Computed values

Zr3TiCu2 (P4/mmm) / r2SCAN / first-neighbor distance r(Zr–Cu): 2.82 angstrom / first-neighbor distance r(Zr–Ti): 3.00 angstrom
ordered RbBr₀.₂Cl₀.₈ (C2/m) / r2SCAN + spin-orbit coupling / valence-band spin splitting Δ_v: 0.00 meV / α (VB spin splitting): 0.00 eV Å / energy separation of the spin-split conduction bands: 0.00 meV / spin-splitting strength α in the conduction band: 0.00 eV Å
Zr6CS3 (P21/c) / r2SCAN / E_form: -1.28 eV/atom
SrAu₂Sb₂ (P2₁/m), antimony-121 Mössbauer spectra / r2SCAN+rVV10 / average Mössbauer isomer shift (IS) referenced to InSb: -0.84 mm/s
V₄Fe₅Zn (P4/mmm) / r2SCAN / net magnetic moment μ: 0.00 μ_B/atom
Rb₂HfBr₅F (I4mm) / r2SCAN+rVV10 / average volume of rubidium atoms by Bader partitioning: 29.7 Å^3 / average volume of hafnium atoms by Bader partitioning: 11.8 Å^3 / average volume of bromine atoms by Bader partitioning: 38.4 Å^3 / average volume of fluorine atoms by Bader partitioning: 20.9 Å^3
TbAsSe (Pnma) / r2SCAN / main component V_zz of the EFG tensor at As: -32.0 ×10²¹ V/m² / As quadrupolar asymmetry parameter η_Q: 0.21 / magnitude of e²qQ/h at the As site: 240 MHz / highest pure quadrupole resonance frequency of arsenic: 121 MHz / main component V_zz of the EFG tensor at Se: -4.07 ×10²¹ V/m² / Se quadrupolar asymmetry parameter η_Q: 0.34
laurionite-type Pb(OH)I / r2SCAN / m_h* along b: 0.60 m0 / a-axis hole effective mass: 2.5 m0 / hole mass parallel to the c-axis: 5.5 m0
Y₃Ni₂Ga₉ (Immm) / r2SCAN / first-neighbor distance r(Ni–Ga): 2.42 angstrom / d_NN(Ga–Ga): 2.56 angstrom / first-neighbor distance r(Y–Ga): 3.00 angstrom
Y₃IrO₇ (Cmcm) / r2SCAN / T_MFA: 96 K / T_CW: -103 K / energy width of the spin-wave spectrum: 30 meV / largest spin-wave velocity: 14 km s⁻¹ / min. magnon speed: 7.0 km s⁻¹
Sr₂CuAuP₂ (P-6m2) / HSE06 / calculated VBM–CBM gap: 0.06 eV
Sc₃Al₃C (Fd-3m) / r2SCAN / net magnetic moment μ: 0.00 μ_B/atom
Co2AlB2 (P4/mbm) / r2SCAN / magnitude of e²qQ/h at the Al site: 0.961 MHz / highest pure quadrupole resonance frequency of aluminum: 0.266 MHz / main component V_zz of the EFG tensor at B: -0.67 ×10²¹ V/m² / B quadrupolar asymmetry parameter η_Q: 0.68 / magnitude of e²qQ/h at the B site: 0.655 MHz / highest pure quadrupole resonance frequency of boron: 0.352 MHz
LaPdCuP₂ (I-4m2) / r2SCAN / E_form: -0.93 eV/atom
KUSiO₅ (C2/c) / r2SCAN+U / electron effective mass: 4.90 m0
novgorodovaite (Ca₂(C₂O₄)Cl₂·2H₂O) / r2SCAN / Cl 3p PDOS per atom integrated over occupied states: 5.7 / occupied Cl 3p band center relative to the valence band maximum: -1.06 eV
Rb₄MgH₆ (P4/mnc) / r2SCAN / magnitude of e²qQ/h at the Mg site: 7.25 MHz / highest pure quadrupole resonance frequency of magnesium: 2.17 MHz
Ag₃Zn₇Ga (P3m1) / r2SCAN / CIELAB lightness L*: 92 / redness (a*): 0.00 / CIE b*: -1 / CIELAB chroma C*: 1
Na₂Sn(BO₃)₂ (R-3) / r2SCAN / 15 component of the elastic stiffness tensor in Voigt notation: 5.2 GPa
CsTlCu2I4 (I222) / r2SCAN+rVV10 / energy above the convex hull: 100 meV atom⁻¹ / atomisation energy per atom: 2.79 eV/atom / density: 5.18 g/cm³ / ΔE_f with SOC: -0.603 eV/atom
Bi₂MgTe₄ (R-3m) / r2SCAN+rVV10 / electron effective mass in the ab plane: 0.25 m0 / electron effective mass along the c axis: 0.31 m0
CaFe₂(SeO₃)₄ (P1) / r2SCAN+U / main component V_zz of the EFG tensor at Ca: 2.62 ×10²¹ V/m² / Ca quadrupolar asymmetry parameter η_Q: 0.60 / magnitude of e²qQ/h at the Ca site: 2.59 MHz / highest pure quadrupole resonance frequency of calcium: 0.534 MHz
Mg4Pt2AgAu (R-3m) / r2SCAN / ε_2 at 3 eV excluding the intraband (Drude) term: 5.7 / ε_2 at 5 eV excluding the intraband (Drude) term: 2.6
Ba₂Ir₄In₁₃ (Cmc2₁) / r2SCAN / Ba 5d projected DOS at the Fermi level (states/eV per Ba atom): 0.26 / Ir 5d projected DOS at the Fermi level (states/eV per Ir atom): 0.37 / In 5s projected DOS at the Fermi level (states/eV per In atom): 0.036 / In 5p projected DOS at the Fermi level (states/eV per In atom): 0.21